First-principles data

## bare Ta(110), ordered monolayer of the carboxylic acid C13H26O2 (R-COOH → RCOO* + ½ H2, R = dodecyl)
optB88-vdW on rev-vdW-DF2 geometries results
remark: not checked against measurements; a small difference, which magnifies errors; at one density or more, a carboxylate has bent over, and binds through its carbon too
reaction energy per added molecule (on going from 3.72 to 4.35 per nm², negative if favourable): -4.1 eV
reaction energy per added molecule (on going from 4.35 to 5.21 per nm², negative if favourable): -1.2 eV

## amorphous MoO3 with 4.1 OH per nm² (a model of molybdenum's native oxide), inhibitor layer of acetic acid (bound by AcOH + OH* → C2H3O2* + H2O), 1.46 nm² cell
r²SCAN+rVV10 results
remark: this method missed its lab check on layers' densities and losses; one patch of a glass that a learned potential made
reaction energy per added molecule (from 0 to 0.7 per nm²): -0.12 eV
reaction energy per added molecule (from 0.7 to 1.4 per nm²): -0.15 eV
reaction energy per added molecule (from 1.4 to 2 per nm²): 0.38 eV
reaction energy per added molecule (from 2 to 2.7 per nm²): 0.37 eV
reaction energy per added molecule (from 2.7 to 3.4 per nm²): -0.13 eV

## bare W(110), inhibitor layer of butanoic acid (bound by nPrCOOH → C4H7O* + O* + ½ H2), 1.48 nm² cell
RPBE//r²SCAN+rVV10 results
remark: r2SCAN+rVV10 missed its lab check on layers' densities and losses; the first product reacted further
reaction energy per added molecule (from 4 to 4.7 per nm²): 0.87 eV

## bare Cu(100), ordered monolayer of the phosphonic acid C12H27O3P (R-PO(OH)2 → RPO3H* + ½ H2, R = dodecyl)
rev-vdW-DF2 results
remark: not checked against measurements; a small difference, which magnifies errors; at one density or more, a proton has passed between the heads, so the equation gives their average form
reaction energy per added molecule (on going from 4.51 to 5.26 per nm², negative if favourable): -2.4 eV

## HfO$_2$ (amorphous, 6.7 surface F per nm²), inhibitor layer of (dimethylamino)trimethylsilane (bound by SiMe3(NMe2) + F* → C2H6N* + SiC3H9F), 1.19 nm² supercell
HSE06-D3(BJ)//r²SCAN+rVV10 results
remark: r2SCAN+rVV10 missed its lab check on layers' densities and losses; one patch of a glass that a learned potential made; the slab has a lower form; this layer may not form
reaction energy per added molecule (from 0 to 0.8 per nm²): -0.45 eV
reaction energy per added molecule (from 0.8 to 1.7 per nm²): -0.14 eV

## bare anatase TiO2(101), ordered monolayer of the sulfonic acid C6H6O3S (R-SO3H → RSO3* + H*, R = phenyl, H* on a surface anion)
r²SCAN+rVV10 on rev-vdW-DF2 geometries results
remark: not checked against measurements; a small difference, which magnifies errors
reaction energy per added molecule (on going from 2.58 to 3.45 per nm², negative if favourable): -1.8 eV
reaction energy per added molecule (on going from 3.45 to 5.17 per nm², negative if favourable): -0.8 eV

## clean molybdenum (110) surface, ordered monolayer of the carboxylic acid C12H24O3 (R-COOH → RCOO* + ½ H2, R = 11-hydroxyundecyl)
r²SCAN+rVV10 on rev-vdW-DF2 geometries results
remark: not checked against measurements; a small difference, which magnifies errors; at one density or more, a carboxylate has bent over, and binds through its carbon too
reaction energy per added molecule (on going from 3.58 to 4.09 per nm², negative if favourable): -2.7 eV
reaction energy per added molecule (on going from 4.09 to 4.77 per nm², negative if favourable): -2.8 eV

## (0001)-oriented β-Si$_3$N$_4$ functionalized with OH (6.0 nm⁻²) and NH (6.0 nm⁻²), ordered monolayer of the silanetriol C18H40O3Si (O-H* + R-Si(OH)3 → O-Si(OH)2R* + H2O, R = octadecyl)
BEEF-vdW on rev-vdW-DF2 geometries results
remark: not checked against measurements; the silanes aren't cross-linked; a small difference, which magnifies errors
reaction energy per added molecule (on going from 2.00 to 4.00 per nm², negative if favourable): -0.6 eV